DFT results

DFT-PBE predicts that the (11-20) surface of Zn5S2Se2Te in R3m (7.9 Å film) has a calculated minimum direct band gap of 2.351 eV.

PET-OMat-S (machine-learned potential) predicts that a neutral S vacancy in Cd3ZnS4 in P-42m (under -0.5% of biaxial strain in the (001) plane, 32-atom cell, from the pure elements) has a ΔE_f of 2.3 eV.